DFT results

| Compound | Space group | Theory | Result |
|---|---|---|---|
| PbB2S4 | Cccm | r2SCAN | electron density of states mass 1.7 m_e; effective density of conduction states at 300 K 5.7e+19 per cm³; distance to the next conduction band 0.26 eV; hole mass 0.63 m_e; hole density of states mass 1.3 m_e; effective density of valence states at 300 K 3.8e+19 per cm³ |
| Ba2GeTe2Se2 | P21/m | r²SCAN+rVV10 | electron density of states mass 1.6 m_e; effective density of conduction states at 300 K 5.1e+19 per cm³; distance to the next conduction band 0.29 eV; hole mass 0.56 m_e; hole density of states mass 0.68 m_e; effective density of valence states at 300 K 1.4e+19 per cm³ |
| ZnLiNaF4 | Cmcm | r2SCAN | electron density of states mass 0.64 m_e; effective density of conduction states at 300 K 1.3e+19 per cm³; distance to the next conduction band 2.60 eV; hole mass 11 m_e; hole density of states mass 20 m_e; effective density of valence states at 300 K 2.3e+21 per cm³ |
| Ba6As2PN | P21/c | r²SCAN+rVV10 | electron density of states mass 0.31 m_e; effective density of conduction states at 300 K 4.4e+18 per cm³; distance to the next conduction band 0.45 eV; hole mass 1.2 m_e; hole density of states mass 1.5 m_e; effective density of valence states at 300 K 4.8e+19 per cm³ |
| KVO6HP | Pbca | r2SCAN | electron density of states mass 14 m_e; effective density of conduction states at 300 K 1.4e+21 per cm³; distance to the next conduction band 0.00 eV; hole mass 9.6 m_e; hole density of states mass 9.8 m_e; effective density of valence states at 300 K 7.7e+20 per cm³ |
| IrCaLi2Cl8 | P-1 | r²SCAN+rVV10 | electron density of states mass 12 m_e; effective density of conduction states at 300 K 1e+21 per cm³; distance to the next conduction band of its spin 1.85 eV; hole mass 13 m_e; hole density of states mass 10 m_e; effective density of valence states at 300 K 8.2e+20 per cm³ |
| PuLa3K3O8 | R-3m | r2SCAN | electron density of states mass 8.1 m_e; effective density of conduction states at 300 K 5.8e+20 per cm³; distance to the next conduction band of its spin 0.04 eV; distance to the conduction bottom of the other spin 0.95 eV; hole mass 7.5 m_e; hole density of states mass 5.4 m_e |
| Rb2MnH6 | Fm-3m | r2SCAN | electron density of states mass 18 m_e; effective density of conduction states at 300 K 1.9e+21 per cm³; distance to the next conduction band of its spin 0.00 eV; hole mass 11 m_e; hole density of states mass 25 m_e; effective density of valence states at 300 K 3.2e+21 per cm³ |
| Cu3NiO(PO4)2 | P21/c | r²SCAN+U | electron density of states mass 12 m_e; effective density of conduction states at 300 K 1.1e+21 per cm³; distance to the next conduction band of its spin 0.00 eV; hole mass 25 m_e; hole density of states mass 14 m_e; effective density of valence states at 300 K 1.3e+21 per cm³ |
| C6H8Cl2N2Pt | P2/c | r²SCAN+rVV10 | electron density of states mass 2.4 m_e; effective density of conduction states at 300 K 9.4e+19 per cm³; distance to the next conduction band 0.34 eV; hole mass 0.69 m_e; hole density of states mass 3.4 m_e; effective density of valence states at 300 K 1.6e+20 per cm³ |
| Np2CeSr3N6 | C2/m | r2SCAN | electron density of states mass 1.5 m_e; effective density of conduction states at 300 K 4.8e+19 per cm³; distance to the next conduction band of its spin 0.00 eV; hole mass 3.2 m_e; hole density of states mass 2.4 m_e; effective density of valence states at 300 K 9.1e+19 per cm³ |
| Sr2CeMgS5 | Cmc21 | r2SCAN | electron density of states mass 31 m_e; effective density of conduction states at 300 K 4.3e+21 per cm³; distance to the next conduction band 0.00 eV; hole mass 1.7 m_e; hole density of states mass 1.8 m_e; effective density of valence states at 300 K 5.8e+19 per cm³ |
| C17H16BrNO | P21 | r²SCAN+rVV10 | electron density of states mass 3.1 m_e; effective density of conduction states at 300 K 1.4e+20 per cm³; distance to the next conduction band 0.01 eV; hole mass 8.0 m_e; hole density of states mass 5.3 m_e; effective density of valence states at 300 K 3.1e+20 per cm³ |
| PNH3F5 | P21/c | r²SCAN+rVV10 | electron density of states mass 0.59 m_e; effective density of conduction states at 300 K 1.1e+19 per cm³; distance to the next conduction band 1.49 eV; hole density of states mass 37 m_e; effective density of valence states at 300 K 5.7e+21 per cm³; distance to the next valence band 0.00 eV |
| PdMn2CsBr8 | P-1 | r²SCAN+U+rVV10 | electron density of states mass 3.9 m_e; effective density of conduction states at 300 K 1.9e+20 per cm³; distance to the next conduction band of its spin 0.22 eV; hole mass 9.7 m_e; hole density of states mass 9.4 m_e; effective density of valence states at 300 K 7.2e+20 per cm³ |
| SnAg2SrS4 | I222 | r2SCAN | electron density of states mass 0.32 m_e; effective density of conduction states at 300 K 4.6e+18 per cm³; distance to the next conduction band 1.45 eV; hole mass 0.46 m_e; hole density of states mass 0.50 m_e; effective density of valence states at 300 K 8.7e+18 per cm³ |
| FrTlCuF6 | Imma | r2SCAN | electron density of states mass 1.6 m_e; effective density of conduction states at 300 K 5.1e+19 per cm³; distance to the next conduction band of its spin 0.18 eV; hole mass 3.2 m_e; hole density of states mass 4.8 m_e; effective density of valence states at 300 K 2.6e+20 per cm³ |
| skutterudite Sn3Ir2Te3 | R-3 | r²SCAN+rVV10 | electron density of states mass 0.58 m_e; effective density of conduction states at 300 K 1.1e+19 per cm³; distance to the next conduction band 0.00 eV; hole mass 0.14 m_e; hole density of states mass 0.13 m_e; effective density of valence states at 300 K 1.1e+18 per cm³ |
| NpY3Rb3Se8 | R-3m | r²SCAN+rVV10 | electron density of states mass 6.1 m_e; effective density of conduction states at 300 K 3.8e+20 per cm³; distance to the next conduction band of its spin 0.05 eV; hole mass 5.6 m_e; hole density of states mass 4.5 m_e; effective density of valence states at 300 K 2.4e+20 per cm³ |
| NiC4O4·4H2O | C2/c | r²SCAN+U+rVV10 | electron density of states mass 4.5 m_e; effective density of conduction states at 300 K 2.4e+20 per cm³; distance to the next conduction band of its spin 0.05 eV; hole mass 2.8 m_e; hole density of states mass 4.0 m_e; effective density of valence states at 300 K 2e+20 per cm³ |
| Rb6TeO6 | R-3 | r2SCAN | electron density of states mass 0.45 m_e; effective density of conduction states at 300 K 7.6e+18 per cm³; distance to the next conduction band 2.09 eV; hole mass 9.8 m_e; hole density of states mass 17 m_e; effective density of valence states at 300 K 1.8e+21 per cm³ |
| UK4O5 | P-1 | r2SCAN | electron density of states mass 22 m_e; effective density of conduction states at 300 K 2.7e+21 per cm³; distance to the next conduction band 0.09 eV; hole mass 10 m_e; hole density of states mass 9.0 m_e; effective density of valence states at 300 K 6.7e+20 per cm³ |
| Li4HfTiO6 | C2 | r2SCAN | electron density of states mass 3.5 m_e; effective density of conduction states at 300 K 1.7e+20 per cm³; distance to the next conduction band 0.12 eV; hole mass 2.1 m_e; hole density of states mass 6.0 m_e; effective density of valence states at 300 K 3.7e+20 per cm³ |
| AuRb4H3 | Pmmm | r²SCAN+rVV10 | electron density of states mass 0.48 m_e; effective density of conduction states at 300 K 8.5e+18 per cm³; distance to the next conduction band 0.54 eV; hole mass 1.3 m_e; hole density of states mass 1.5 m_e; effective density of valence states at 300 K 4.6e+19 per cm³ |
| AlNSeBr3 | P21/c | r²SCAN+rVV10 | electron density of states mass 11 m_e; effective density of conduction states at 300 K 9.1e+20 per cm³; distance to the next conduction band 0.00 eV; hole mass 5.6 m_e; hole density of states mass 11 m_e; effective density of valence states at 300 K 9.5e+20 per cm³ |
| V2TaTlO8 | Pnma | r2SCAN | electron density of states mass 6.7 m_e; effective density of conduction states at 300 K 4.3e+20 per cm³; distance to the next conduction band 0.00 eV; hole mass 7.6 m_e; hole density of states mass 10 m_e; effective density of valence states at 300 K 8e+20 per cm³ |
| Rb2NiOsO6 | P-3m1 | r²SCAN+U | electron density of states mass 5.6 m_e; effective density of conduction states at 300 K 3.3e+20 per cm³; distance to the next conduction band of its spin 0.16 eV; hole mass 7.5 m_e; hole density of states mass 8.0 m_e; effective density of valence states at 300 K 5.7e+20 per cm³ |
| K3AgO2 | Pnnm | r2SCAN | electron density of states mass 0.95 m_e; effective density of conduction states at 300 K 2.3e+19 per cm³; distance to the next conduction band 0.51 eV; hole mass 16 m_e; hole density of states mass 23 m_e; effective density of valence states at 300 K 2.8e+21 per cm³ |
| La3O3Cl | R-3 | r2SCAN | electron density of states mass 3.7 m_e; effective density of conduction states at 300 K 1.8e+20 per cm³; distance to the next conduction band of its spin 0.03 eV; hole mass 3.3 m_e; hole density of states mass 4.4 m_e; effective density of valence states at 300 K 2.4e+20 per cm³ |
| CeKRb2Cl6 | P21/c | r²SCAN+U | electron density of states mass 34 m_e; effective density of conduction states at 300 K 4.9e+21 per cm³; distance to the next conduction band of its spin 0.00 eV; distance to the conduction bottom of the other spin 0.83 eV; hole density of states mass 23 m_e; effective density of valence states at 300 K 2.8e+21 per cm³ |
| Zn2Na2O3 | P43212 | r2SCAN | electron density of states mass 0.30 m_e; effective density of conduction states at 300 K 4.1e+18 per cm³; distance to the next conduction band 2.33 eV; hole mass 2.9 m_e; hole density of states mass 4.6 m_e; effective density of valence states at 300 K 2.5e+20 per cm³ |
| Cs2BaPaSe4 | P2/m | r²SCAN+rVV10 | electron density of states mass 2.9 m_e; effective density of conduction states at 300 K 1.2e+20 per cm³; distance to the next conduction band of its spin 0.08 eV; hole density of states mass 23 m_e; effective density of valence states at 300 K 2.7e+21 per cm³; distance to the next valence band of its spin 1.37 eV |